{"compound": "MnFeAl", "space_group": "P4/nmm", "method": "PBEsol", "transverse speed of sound in a polycrystal [km/s]": 4.063, "elastic Debye temperature [K]": 595.5}
{"compound": "Zn₂CdHgTeSe₃", "space_group": "Cm", "method": "SevenNet-0+D3(BJ) (machine-learned potential)", "transverse speed of sound in a polycrystal [km/s]": 1.419, "elastic Debye temperature [K]": 158.8}
{"compound": "ZnHgSe₂", "space_group": "Cm", "method": "PBEsol", "transverse speed of sound in a polycrystal [km/s]": 1.664, "elastic Debye temperature [K]": 189.4}
{"compound": "Pd4PtAg3", "space_group": "Pm", "method": "EAM (force field)", "transverse speed of sound in a polycrystal [km/s]": 1.864, "elastic Debye temperature [K]": 251.6}
{"compound": "ZrTi3Co2Ni2Ge4", "space_group": "Pm", "method": "PET-OMat-S (machine-learned potential)", "transverse speed of sound in a polycrystal [km/s]": 3.171, "elastic Debye temperature [K]": 433.1}
{"compound": "Cs₂MgBr₃Cl", "space_group": "Immm", "method": "PBEsol", "transverse speed of sound in a polycrystal [km/s]": 1.420, "elastic Debye temperature [K]": 145.8}
{"compound": "BaCaSnAsP", "space_group": "Cmc2₁", "method": "MACE-MPA-0 (machine-learned potential)", "transverse speed of sound in a polycrystal [km/s]": 1.930, "elastic Debye temperature [K]": 206.9}
{"compound": "Co₄Cu₃PtNi₆", "space_group": "P1", "method": "MACE-MPA-0 (machine-learned potential)", "transverse speed of sound in a polycrystal [km/s]": 2.945, "elastic Debye temperature [K]": 432.7}
{"compound": "Cd₄ZnHgTe₆", "space_group": "P1", "method": "PET-OMAD-S (machine-learned potential)", "transverse speed of sound in a polycrystal [km/s]": 1.538, "elastic Debye temperature [K]": 160.0}
{"compound": "Pd₅Ni₂", "space_group": "I4/mmm", "method": "PBEsol", "transverse speed of sound in a polycrystal [km/s]": 2.416, "elastic Debye temperature [K]": 340.4}
{"compound": "MnFeCo₃PtNi₂", "space_group": "P2/m", "method": "PET-OMat-S (machine-learned potential)", "transverse speed of sound in a polycrystal [km/s]": 2.774, "elastic Debye temperature [K]": 405.1}
{"compound": "Ta₈AgAu₃", "space_group": "P1", "method": "EAM (force field)", "remark": "doubtful: it relaxed to a cell whose proportions differ from the given one's by over 8%", "transverse speed of sound in a polycrystal [km/s]": 1.732, "elastic Debye temperature [K]": 220.2}
{"compound": "Mn3CuFe2Ge6", "space_group": "C2/m", "method": "PET-OMat-S (machine-learned potential)", "transverse speed of sound in a polycrystal [km/s]": 3.232, "elastic Debye temperature [K]": 433.9}
{"compound": "CoIrRu₁₆", "space_group": "C2/m", "method": "PET-OMat-S (machine-learned potential)", "transverse speed of sound in a polycrystal [km/s]": 3.697, "elastic Debye temperature [K]": 510.9}
{"compound": "Sn₈Bi₂AsP₃", "space_group": "Pm", "method": "MACE-MPA-0 (machine-learned potential)", "remark": "doubtful: it relaxed to a cell whose proportions differ from the given one's by over 8%", "transverse speed of sound in a polycrystal [km/s]": 1.490, "elastic Debye temperature [K]": 167.2}
{"compound": "AuCu₂Ag₄In₂", "space_group": "Cm", "method": "PET-OMat-S (machine-learned potential)", "transverse speed of sound in a polycrystal [km/s]": 1.220, "elastic Debye temperature [K]": 158.8}